Calculated properties

When H2 adsorbed on a full inhibitor layer of (dimethylamino)trimethylsilane (bound by SiMe3(NMe2) + H* → SiC3H9* + C2H7N; 2.5 per nm²) on amorphous HfO2 film surface with an areal OH density of 6.7/nm² (simulation cell cross-section 1.19 nm²) is calculated with transition-state theory on rev-vdW-DF2//r2SCAN+rVV10 (remark: r2SCAN+rVV10 missed its lab check on layers' densities and losses; one patch of a glass that a learned potential made), the Arrhenius activation energy of molecular desorption at 250 °C is 0.03 eV, the log10 k_des (k_des in s⁻¹) for desorption of the intact molecule at 150 °C is 12.9, the log10 k_des (k_des in s⁻¹) for desorption of the intact molecule at 250 °C is 13.0, the log10 k_des (k_des in s⁻¹) for desorption of the intact molecule at 350 °C is 13.0 and the log10 k_des (k_des in s⁻¹) for desorption of the intact molecule at 450 °C is 13.0.
We ran DD-PBE0 on N on O's site in amorphous In-Ga-Zn oxide (In:Ga:Zn = 2:3:1) (at an O site originally bonded to Ga at 1.83 Å, In at 2.01 Å, In at 2.33 Å, Fermi level at the conduction band minimum, against ½N2 and ½O2) (remark: a learned potential made the glass; not checked against measurements, and a related check on crystals missed; one site in one model) and found that its E_f (q = +1) is 6.26 eV and its E_f (q = -1) is 3.10 eV.
We ran PBEsol on r2SCAN geometries on Ge_Ti at the (001) stacking fault in TiSi2 (titanium disilicide) (No. 70) (shift vector 1/4[110], axes chosen so that b is shortest, a intermediate and c longest) (remark: not checked against measurements) and found that its segregation energy at the site closest to the fault plane (negative = bound) is -0.271 eV and its minimum segregation energy among sites near the fault, negative if attractive is -0.260 eV.
We ran ωB97X-D3(BJ) on the pre-reaction complex of the gas-phase reaction Si(OCH3)3(CH2CH2CH3) + Si(OH)2(OSiH3)2 → Si(OCH3)2(CH2CH2CH3)(OSi(OH)(OSiH3)2) + CH3OH (singlet; second reactant: a molecular model of a geminal silanol; surface modeled: silica) and found that its distance between the H and O atoms that become bonded in the reaction is 1.81 Å and its Mayer bond order of the H–O bond formed in the reaction is 0.05.
We ran harmonic transition-state theory on RPBE//rev-vdW-DF2 on the reaction Ru(cyclo[C(C(CH3)2)CHCHC(CH3)CHCH])* → Ru* + cyclo[C(C(CH3)2)CHCHC(CH3)CHCH]* on Ru(0001) (remark: the barrier may be too low, as DFT didn't follow the whole path) and found that its decadic logarithm of the forward rate coefficient in s⁻¹ at 200 °C is 5.6, its decadic logarithm of the forward rate coefficient in s⁻¹ at 300 °C is 6.7, its decadic logarithm of the forward rate coefficient in s⁻¹ at 400 °C is 7.4 and its log10 of the backward rate constant in site⁻¹ s⁻¹ at 300 °C and unit coverages is 4.5.
When the clean MgO(100) surface with an adsorbed Ni_5 cluster (best structure from the search, no reaction with the substrate) is calculated with rev-vdW-DF2 (remark: the same calculation in r2SCAN+rVV10 missed its lab check), the energy per atom to break the cluster up completely into isolated adatoms on the surface is 1.30 eV, the energy required to detach a single atom from the cluster onto the bare surface as an isolated adatom is 2.29 eV, the energy per metal atom referenced to the bulk phase of the metal is 1.77 eV and the energy to split into supported clusters of 3 and 2 atoms is 2.53 eV.
We ran HSE06 hybrid DFT on a nearest-neighbor O(N)–V(Si) pair in Si2N2O (disilicon dinitride oxide) (No. 36) (charge -2, spin 1/2, about C1 symmetry, nucleus: Si with 2 O at 1.65 to 1.67 Å and 2 N at 1.66 to 1.75 Å, part of the defect, 1.66 Å from the atom with the most spin) (remark: the isotropic part lacks core polarization) and found that its Fermi-contact hyperfine coupling a for silicon-29 is 21.9 MHz and its A_dip(²⁹Si) (A∥ = A_iso + 2A_dip) is -2.54 MHz.
We ran r2SCAN meta-GGA on Pca2₁ Hf0.5Zr0.5O2 with 12.5% Y on cation sites, compensated by vacancies on 3.12% of O sites (Hf14Zr14Y4O62 SQS (one configuration), (111) film, in-plane strain -2% biaxial, single domain, long axis labelled 1, polarization axis labelled 3 with its sense taken from the fluorite parent) (remark: not checked against measurements) and found that its C44 is 76 GPa, its C55 is 70 GPa and its C66 is 101 GPa.